Computed values

* titanium azide trichloride [P-1]: r2SCAN, with a core hole mean N 1s BE (with core hole) 398.80 eV, ΔE_B of N 1s (max − min over sites) 4.32 eV